We ran r2SCAN+U, at the ground state's structure on Sr4Al6O12Se [I-43m] and found that its predicted Ce³⁺ 5d level position below the host CBM is 0.15 eV.
We ran PBEsol, at the ground state's structure on CaGdLuO4 [Pnma] and found that its predicted Ce³⁺ 5d level position below the host CBM is 0.39 eV.
When GdLuO3 [Pnma] is calculated with r2SCAN+U, at the ground state's structure, the predicted Ce³⁺ 5d level position below the host CBM is 0.41 eV.
When Sr3PI3 [I4_132] is calculated with r2SCAN+U, at the ground state's structure, the predicted Ce³⁺ 5d level position below the host CBM is 0.54 eV.
When La3Lu2Al3O12 [Ia-3d] is calculated with PBEsol, at the ground state's structure, the predicted Ce³⁺ 5d level position below the host CBM is 0.23 eV.
We ran PBEsol, at the ground state's structure on CaScBO4 [Pnma] and found that its predicted Ce³⁺ 5d level position below the host CBM is 0.44 eV.
When y-yttrium disilicate is calculated with PBEsol, at the ground state's structure, the predicted Ce³⁺ 5d level position below the host CBM is 0.44 eV.
We ran PBEsol, at the ground state's structure on Sr2LaAlO5 [Ima2] and found that its predicted Ce³⁺ 5d level position below the host CBM is 0.60 eV.
When BaY2MgAl2Hf2O12 [I-42d] is calculated with r2SCAN+U, at the ground state's structure, the predicted Ce³⁺ 5d level position below the host CBM is 0.82 eV.
We ran r2SCAN+U, at the ground state's structure on strontium orthosilicate [Pnma] and found that its predicted Ce³⁺ 5d level position below the host CBM is 1.06 eV.
We ran r2SCAN+U, at the ground state's structure on larnite (dicalcium silicate) and found that its predicted Ce³⁺ 5d level position below the host CBM is 1.33 eV.
We ran PBEsol, at the ground state's structure on RbLuO2 [R-3m] and found that its predicted Ce³⁺ 5d level position below the host CBM is 0.44 eV.
We ran r2SCAN+U, at the ground state's structure on Cs2NaGdHF5 [P3m1] and found that its predicted Ce³⁺ 5d level position below the host CBM is 1.14 eV.
When barytocalcite barium calcium carbonate is calculated with r2SCAN+U, at the ground state's structure, the predicted Ce³⁺ 5d level position below the host CBM is 1.70 eV.
We ran r2SCAN+U, at the ground state's structure on rhombohedral yttrium oxyfluoride and found that its predicted Ce³⁺ 5d level position below the host CBM is 0.69 eV.
When calcium cyanamide [R-3m] is calculated with r2SCAN+U, at the ground state's structure, the predicted Ce³⁺ 5d level position below the host CBM is 1.05 eV.
We ran PBEsol, at the ground state's structure on Lu3AlO6 [R-3] and found that its predicted Ce³⁺ 5d level position below the host CBM is 0.34 eV.
We ran r2SCAN+U, at the ground state's structure on Gd3YO6 [R-3] and found that its predicted Ce³⁺ 5d level position below the host CBM is -0.11 eV.
When YAl3S6 [P-31c] is calculated with r2SCAN+U, at the ground state's structure, the predicted Ce³⁺ 5d level position below the host CBM is 0.69 eV.
When monocalcium aluminate [P2_1/m] is calculated with r2SCAN+U, at the ground state's structure, the predicted Ce³⁺ 5d level position below the host CBM is 0.98 eV.
We ran r2SCAN+U, at the ground state's structure on Rb2GdScO4 [Pnnm] and found that its predicted Ce³⁺ 5d level position below the host CBM is 0.25 eV.
We ran r2SCAN+U, at the ground state's structure on datolite-type GdGeBO5 and found that its predicted Ce³⁺ 5d level position below the host CBM is 0.25 eV.
When BaLaYSiO3N2 [Fmmm] is calculated with PBEsol, at the ground state's structure, the predicted Ce³⁺ 5d level position below the host CBM is 0.30 eV.
When LaBO3 [C2/c] is calculated with PBEsol, at the ground state's structure, the predicted Ce³⁺ 5d level position below the host CBM is 0.59 eV.
We ran r2SCAN+U, at the ground state's structure on Lu3YO6 [Ia-3] and found that its predicted Ce³⁺ 5d level position below the host CBM is 0.64 eV.
When pseudowollastonite-type YSiO2N [C2/c] is calculated with r2SCAN+U, at the ground state's structure, the predicted Ce³⁺ 5d level position below the host CBM is 0.66 eV.
We ran PBEsol, at the ground state's structure on Cs2AcF5 [Pnma] and found that its predicted Ce³⁺ 5d level position below the host CBM is 0.25 eV.
We ran r2SCAN+U, at the ground state's structure on Rb4SrGd2ThO8 [C2/m] and found that its predicted Ce³⁺ 5d level position below the host CBM is 0.25 eV.
We ran r2SCAN+U, at the ground state's structure on Y7H2O7F5 [P-1] and found that its predicted Ce³⁺ 5d level position below the host CBM is 0.84 eV.
We ran PBEsol, at the ground state's structure on strontium lutetium oxide [Pnma] (site: Sr) and found that its predicted Ce³⁺ 5d level position below the host CBM is 0.82 eV.
We ran PBEsol, at the ground state's structure on KLuO2 [R-3m] and found that its predicted Ce³⁺ 5d level position below the host CBM is 0.41 eV.
We ran r2SCAN+U, at the ground state's structure on Ca3Al2Hf2SiO12 [I41/acd] and found that its predicted Ce³⁺ 5d level position below the host CBM is 0.98 eV.